ordered BeSe0.5S0.5 (space group Cmmm) was studied in TM, where its harmonic mean of the directional hole effective masses equals 0.618 m_0 and its energy relative to the composition-weighted average of BeS and BeSe in their P42/mnm forms equals 6.891 meV per atom.

Within r2SCAN-L, LiAu2Si (space group Fm-3m) is found to have a volume per atom of 15.6 Å^3/atom.